DFT results

α-cristobalite SiO2(101) with 4.9 single silanols per nm², band of the torsion of OH bonded to Si (one mode per cell) at the reacting site before the step O-HfCl3* + MeOH → O-HfCl2(OMe)* + HCl (earlier: HfCl4 binds at O-H and loses Cl as HCl), 1.6 nm² cell
functional: r²SCAN+rVV10
remark: such values missed their lab check in r2SCAN+rVV10
ω_harm: 509 cm^-1
harmonic frequency with H replaced by D: 369 cm^-1